Calculated properties

C40H26Br2 (C2) / HSE06 / computed bandgap energy 3.0 eV
Na4ZnP6O18·6H2O (P-1) / r²SCAN / computed bandgap energy 5.8 eV